[Boltzmann transport at a constant relaxation time (r2SCAN's bands fitted to HSE06's, with spin-orbit coupling)] RbK₂Au₃As₂ [R-3m]: doping-optimized n-type power factor at 600 K for a 10 fs scattering time = 36.3 μW/(cm K²), maximum n-type power factor along the best axis at 600 K (τ = 10 fs) = 43.4 μW/(cm K²), p-type PF_max (600 K, τ = 10 fs) = 31.6 μW/(cm K²), maximum p-type power factor along the best axis at 600 K (τ = 10 fs) = 47.9 μW/(cm K²), electron conductivity effective mass m*c (n = 10²⁰ cm⁻³, T = 600 K) = 0.33 mₑ, Seebeck coefficient at 600 K and an electron concentration of 10²⁰ cm⁻³ in the constant relaxation time approximation = -130 μV K⁻¹
[DFT-r2SCAN] Rb₂TiMo₃O₁₂ [R32] (remark: without LO-TO splitting): highest-frequency Γ mode without LO–TO splitting = 943 cm^-1
[DFT-r2SCAN] NiPdZn2 [I4/mmm]: average volume per atom = 12.8 Å^3/atom
[r2SCAN+rVV10, averaged at 300 K] chromium selenide bromide [I4₁md]: average hole effective mass = 3.82 mₑ
[DFT-r2SCAN] ordered Mg₀.₅Cd₀.₅O [R-3m]: net spin moment = 0.00 μB per atom
[DFT-r2SCAN] boron disulfide [P2₁/c]: theoretical Kane energy parameter of the lowest vertical band-to-band transition = 0.03 eV
[DFT-HSE06] AlRhO₃ [C2/m]: theoretical energy gap = 3.38 eV
[DFT-PBE] half-Heusler ZrPdBi: density = 9.61 g/cm3, decomposition energy ΔEd (compound minus competing phases) = 134 meV/atom, energy of cohesion = 4.57 eV/atom, DOS at the Fermi level = 0.77 per eV per atom
[DFT-r2SCAN] Ba4Zn(PO4)3 [P-3m1]: average volume per atom = 14.6 Å^3/atom
[DFT-PBEsol] SrPtGe [P2₁3]: logarithmic average phonon frequency ω_log = 10.0 meV, λep⟨(ħω)²⟩ = 39 meV²
[DFT-r2SCAN] Pt₂CuAl₄ [R-3m]: width of the transparency window above the lowest plasmon = 0.00 eV, spectral width of the hyperbolic region = 0.00 eV, metric chroma (C*) = 34, CIE L* = 77, CIELAB a* = 24, CIELAB yellow-blue coordinate b* = 24
[DFT-r2SCAN] α-Ta2C [P-3m1]: r2SCAN electron-phonon resistivity at room temperature in the lowest-resistivity direction = 12.09 μΩ·cm, maximum-to-minimum directional resistivity ratio from the r²SCAN functional = 1.26, Ziman resistivity ρe-ph at T = 77 K (r²SCAN) = 1.85 μΩ·cm, r2SCAN relative temperature coefficient of the electron-phonon resistivity, d(ln ρ)/dT, at room temperature = 0.41 % per K, electron mean free time in the Drude model at room temperature = 23.6 fs, intraband plasma energy at the r2SCAN level = 3.85 eV